Simulation summary

Calculations on Cd3Hg2Se5 (space group R3m) (-0.5% biaxial strain in the (10-10) plane) with DFT (r2SCAN) yield a lowest ω_opt(Γ) (< 0 if imaginary) of 16.83 1/cm.

Calculations on Mg4PdSn (space group I422) with DFT (r2SCAN) yield a lowest ω_opt(Γ) (< 0 if imaginary) of 79.27 1/cm.

Calculations on ordered Ga0.5Al0.5BN2 (space group No. 160) (+0.5% (0001) biaxial strain) with DFT (PBEsol) yield a lowest ω_opt(Γ) (< 0 if imaginary) of 122.1 1/cm, a direction-averaged lattice contribution to the thermal conductivity at 300 K of 23.01 W m-1 K-1, a κ_lat ⊥ c at 300 K of 26.57 W m-1 K-1 and an isotopically pure lattice thermal conductivity κ_pure at 300 K, averaged over x, y and z of 23.63 W m-1 K-1.

Calculations on BAl4N2As3 (space group No. 119) with PET-OMAD-S (machine-learned potential) yield a lowest ω_opt(Γ) (< 0 if imaginary) of 84.18 1/cm.

Calculations on ordered ZnS0.8Te0.2 (space group No. 156) ([1-100] axis strained uniaxially by -2%) with PET-OMAD-S (machine-learned potential) yield a lowest ω_opt(Γ) (< 0 if imaginary) of 21.69 1/cm.

With DFT (r2SCAN), we obtain for AgCuZnGeTe4 (space group I-4) a lowest ω_opt(Γ) (< 0 if imaginary) of 41.77 1/cm, a direction-averaged lattice contribution to the thermal conductivity at 300 K of 3.256 W m-1 K-1, a κ_lat ⊥ c at 300 K of 3.450 W m-1 K-1, a κph ∥ c at 300 K of 2.869 W m-1 K-1 and an isotopically pure lattice thermal conductivity κ_pure at 300 K, averaged over x, y and z of 3.295 W m-1 K-1.

Calculations on Al2BP3 (space group No. 119) (strained +6.75% in shear between [001] and [110]) with DFT (r2SCAN) yield a lowest ω_opt(Γ) (< 0 if imaginary) of 135.0 1/cm, a direction-averaged lattice contribution to the thermal conductivity at 300 K of 40.12 W m-1 K-1, a κ_lat ⊥ c at 300 K of 42.48 W m-1 K-1 and an isotopically pure lattice thermal conductivity κ_pure at 300 K, averaged over x, y and z of 40.44 W m-1 K-1.

With DFT (PBEsol), we obtain for CdGe4Te5 (space group No. 139) (in the CdSn4Te5 lattice) a lowest ω_opt(Γ) (< 0 if imaginary) of -107.1 1/cm.

Calculations on MnAgGa (space group No. 194) with DFT (r2SCAN) yield a lowest ω_opt(Γ) (< 0 if imaginary) of 50.12 1/cm.

Calculations on Ca4Pd (space group No. 221) with HISS yield a lowest ω_opt(Γ) (< 0 if imaginary) of 56.08 1/cm.

With hybrid DFT (HSE06), we obtain for Pd2B (space group No. 58) ([001] axis strained uniaxially by -1%) a lowest ω_opt(Γ) (< 0 if imaginary) of 99.53 1/cm.

Calculations on HgSc2Se4 (space group No. 111) with DFT (r2SCAN) yield a lowest ω_opt(Γ) (< 0 if imaginary) of 26.37 1/cm.